DFT results

MACE-MPA-0 (machine-learned potential) run on AgBP2S6, sheet, -1.5% biaxial strain in its plane finished: strain-induced change in total energy = 3.256 meV per atom, avg. in-plane σ_2D (tension > 0) = -1.066 N/m
DFT (PBEsol) run on YCr5Fe7 (space group Imm2), -1% biaxial strain in the (001) plane finished: longest center-to-vertex distance in the Cr coordination polyhedron = 2.593 angstrom, (001) out-of-plane strain = 0.712 %